First-principles data

Within rMS-RPBEl, NbMo3S8 (R3m) (remark: doubtful: it includes the strain energy of another functional's geometry) is found to have a mixing energy relative to MoS2 and NbS2 in the R3m structure of 9.731 meV/atom.

Within rVV10, NbMoS4 (Pm) (remark: doubtful: the cell and its end members may not have kept one structure) is found to have a mixing energy relative to MoS2 and NbS2 in the R3m structure of 4.658 meV/atom.